DFT results

SCAN gives Ti4TaW13 [No. 8] (two widely spaced dopants) a DOS within ~0.4 eV of EF of 0.747 states/eV per atom.
r2SCAN meta-GGA predicts that the Lu_Ba defect in BaZrSiO5 [No. 15] (on 1 of 4 sublattice sites) has an a-axis length of 6.930 Å, a unit cell dimension b of 9.365 Å, a c of 7.456 Å, an average of the 7 shortest interatomic distances from the doping site of 2.394 Å and a relative change in mean atomic volume of -3.688 %.
MACE-MPA-0 (machine-learned potential) predicts that the neutral V_Sr defect (8-fold site) in Sr8In2P [No. 2] (relative to the pure elements, supercell of 33 atoms) has an E_f of 0.82 eV.
DFT (PBEsol) predicts that the (001) facet of ZrPtGe [No. 62] (3.8 Å thick) has an electron work function of 3.78 eV.
r2SCAN meta-GGA predicts that K2Pb2Ge2O7 [No. 147] has a cell volume per atom of 17.6 Å^3/atom.
TM predicts that Sc3IrGa5 [P31m] has a DOS within ~0.4 eV of EF of 0.366 states/eV per atom.
PBEsol+DMFT gives the Co_Al defect in Pt2CuAl [No. 123] (on 1 of 8 sublattice sites) a maximum PM-phase persistent d-shell moment of 1.888 μB and a highest instantaneous on-site magnetic moment of the d electrons of 1.993 μB.
HSE06 hybrid DFT gives Ni2Cu2Al2In [No. 38] a calculated band-gap energy of 0.00 eV.
DFT (PBEsol) gives Y2ZnSi [No. 12] a K0 of 76 GPa.
PET-OMat-S (machine-learned potential) predicts that Mg4ScZn5 [No. 123] has a formation enthalpy of -0.15 eV atom⁻¹.
HSEsol predicts that the (010) facet of CrZrTaC3 [No. 44] (6.7 Å thick) has a DOS within ~0.2 eV of EF of 0.204 states/eV per atom, a near-EF spin polarization of 29.72 % and a largest atomic spin magnetic moment of 2.583 μB.
DFT (PBEsol) predicts that a (0001) slab of Ag3Sn (~7 Å thick, outermost Sn replaced by Bi) (remark: doubtful) has a DOS within ~0.2 eV of EF of 0.325 states/eV per atom.
SCAN gives a neutral Ba vacancy (site 2 of 2) in Ba3Fe2SnO9 [P4/mmm] (30-atom cell) a DOS within ~0.4 eV of EF of 0.283 states/eV per atom, a near-EF spin polarization of -24.44 %, a total spin magnetic moment of the cell of 16.11 μB and a largest atomic spin magnetic moment of 3.252 μB.
r2SCAN+D3(BJ) predicts that the N_S defect in zirconium monosulfide [No. 129] (on 1 of 16 sublattice sites) has a substitutional energy of 0.63 eV.
HSE06 hybrid DFT gives Al2S2Te [No. 109] a formation enthalpy of -1.00 eV atom⁻¹.
DFT (PBEsol) predicts that a neutral Ti-on-Sb antisite in Ti2TaSb [P42/mmc] (32-atom cell) has a DOS within ~0.4 eV of EF of 1.250 states/eV per atom.
r2SCAN meta-GGA predicts that the I_S defect (8-fold site) in cerium disulfide [No. 129] (on 1 of 16 sublattice sites) has a DOS within ~0.4 eV of EF of 0.691 states/eV per atom, a near-EF spin polarization of 75.07 % and a largest atomic spin magnetic moment of 0.935 μB.
r2SCAN meta-GGA predicts that Sc3Pd2 [No. 123] has a cell volume per atom of 19.4 Å^3/atom.
HSE06 hybrid DFT predicts that CaTiSb2 [No. 166] has a DOS within ~0.4 eV of EF of 0.248 states/eV per atom.
HSE06 hybrid DFT predicts that the Pb_Al defect in CaAuAl2 [No. 63] (on 1 of 16 sublattice sites) has a DOS within ~0.4 eV of EF of 0.247 states/eV per atom.
MACE-MPA-0 (machine-learned potential) predicts that the (100) facet of cesium uranate [No. 139] (6.6 Å thick) has a surface energy of 0.50 J/m^2.
r2SCAN meta-GGA predicts that MgNi6Ge6 [No. 191] has a DOS within ~0.4 eV of EF of 0.445 states/eV per atom.
r2SCAN meta-GGA predicts that the neutral v_O defect (site 1 of 5) in ZnTe2V2O10 [No. 2] (30-atom host supercell) (remark: doubtful: differences from other cells or methods may come from unequal k-meshes, smearings or other settings) has a largest atomic spin magnetic moment of 0.768 μB.
r2SCAN+SOC predicts that the Sn_Al defect in La2PtAl [No. 160] (on 1 of 8 sublattice sites) has a DOS within ~0.4 eV of EF of 0.696 states/eV per atom.